First-principles data

Calculations on Al₂Tl₄Ca₃ (#12) with PET-MAD-S 1.6 (machine-learned potential) yield an E_f of -0.32 eV/atom.
Calculations on Zn5CdS2Se4 (P1) with mBJ yield a directionally averaged hole effective mass (harmonic mean) of 0.454 m₀.